Computed values

* Heusler Pd2HfAl [Fm-3m]: r2SCAN meta-GGA shortest Pd–Al bond length 2.77 Å, shortest Pd–Hf bond length 2.77 Å
* Cu3B7O13I boracite: r2SCAN+U principal EFG component V_zz at the Cu site -22.1 ×10²¹ V/m², Cu quadrupolar asymmetry parameter η_Q 0.00, magnitude of the Cu quadrupole coupling constant 118 MHz, highest-frequency Cu NQR line 58.8 MHz, principal EFG component V_zz at the I site 0.027 ×10²¹ V/m², I quadrupolar asymmetry parameter η_Q 0.00
* Sc4AgGa2Al [R-3m]: r2SCAN meta-GGA number of 4p electrons per gallium atom in filled states 2.7, centroid of the occupied Ga 4p PDOS (E_F = 0) -2.50 eV, number of 3p electrons per aluminum atom in filled states 2.4, centroid of the occupied Al 3p PDOS (E_F = 0) -2.62 eV
* TiVGa [P4/nmm]: r2SCAN meta-GGA density of electronic states at ε_F 0.65 per eV per atom
* AgScTe2 [P-4m2]: r2SCAN+rVV10 number of 4d electrons per silver atom in filled states 9.8, mean energy of the filled silver 4d states measured from the valence band edge -3.95 eV, number of 3d electrons per scandium atom in filled states 1.7, mean energy of the filled scandium 3d states measured from the valence band edge -1.51 eV, number of 5s electrons per tellurium atom in filled states 1.8, mean energy of the filled tellurium 5s states measured from the valence band edge -10.43 eV
* CaScAl [P63/mmc]: r2SCAN meta-GGA bare Drude plasma energy 1.78 eV, minimum unscreened plasma energy over polarizations 1.69 eV, ħω of the lowest plasmon 4.25 eV, optical transparency window width ΔE above the plasmon 0.00 eV, LSPR quality factor −ε′/ε″ (λ = 633 nm) 0.22, solar energy absorption of an opaque layer 42 %
* Y2Pd3AuSi4 [P-4m2]: r2SCAN meta-GGA density of states at the Fermi energy including spin-orbit interaction 0.36 per eV per atom
* Ni(NH3)6(I3)2 [C2/c]: r2SCAN+U+rVV10 ΔE_f -0.4 eV/atom
* Cr2NiIr2 [C2/m]: r2SCAN meta-GGA L* (CIELAB colour) 86, CIE a* 0.00, CIELAB b* 1, chroma C* 1
* MgV3I8 [C2/m]: r2SCAN+U+rVV10 shifted to the HSE06 gap refractive index at 589 nm normal to the ab plane 2.12, n (E ∥ b, λ = 589 nm) 2.19, n (E ∥ a, λ = 589 nm) 2.19
* Zr3Ru2Rh [P4/mmm]: r2SCAN meta-GGA spectral position of the reflectivity minimum 530 nm, reflectance at the dip 44 %
* RbRhVCl6 [P312]: r2SCAN+U+rVV10 shortest Rh–Cl bond length 2.36 Å, shortest V–Cl bond length 2.47 Å, shortest Rb–Cl bond length 3.23 Å
* C16H12N8S2 [P-1]: r2SCAN+rVV10 conduction-band effective mass 12.00 m_0
* EuSbBS4 [Pnma]: r2SCAN meta-GGA saturation magnetisation μ_0M_s 0.50 T
* Ba3Zn2In2Sn4 [P-3m1]: r2SCAN meta-GGA number of 5p electrons per barium atom in filled states 6.0, centroid of the occupied Ba 5p PDOS (E_F = 0) -14.09 eV, number of 3d electrons per zinc atom in filled states 10, centroid of the occupied Zn 3d PDOS (E_F = 0) -7.55 eV, number of 5s electrons per indium atom in filled states 1.1, centroid of the occupied In 5s PDOS (E_F = 0) -6.01 eV
* Y2IrSi [P21/m], recoil-free γ-ray resonance absorption by iridium-193: r2SCAN meta-GGA isomer shift (IS) at the Ir site relative to Ir metal 1.66 mm/s